| compound | case | method | remark | result |
|---|---|---|---|---|
| CN adsorbed on W(110) | - | optB88-vdW//rev-vdW-DF2 | the same calculation in rev-vdW-DF2 missed its lab check | ΔEf (vs. CH₄(g), NH₃(g), H₂(g)) 0.31 eV |
| interstitial oxygen near the interface between amorphous SiO₂ and the underlying amorphous InGaZnO₄ | 6.2 Å into the amorphous InGaZnO4 from interface 2, bonded to 1 In + 1 O + 1 Zn at charge +2, bonded to 2 Ga + 1 In + 1 Zn at charge -2, Fermi level at the VBM of amorphous InGaZnO4, against O2 molecules | DFT (r2SCAN) | one site in one model; the defect moves or rebonds away from this site; not checked against measurements | formation energy of the 0 charge state 1.12 eV |
| adsorbed B2 on Al/Co-terminated CoAl(110) | - | rev-vdW-DF2 | this method missed its lab check; the surface itself rearranges | formation energy ΔEf with respect to gaseous BH₃ and H₂ -1.08 eV |
| Ir(CH3C(O)CC(CH3)O) adsorbed on Ir(211) | - | r²SCAN+rVV10//rev-vdW-DF2 | the same calculation in rev-vdW-DF2 missed its lab check | formation energy (reference phases: Ir(s), CH₄(g), H₂O(g), H₂(g)) 4.63 eV |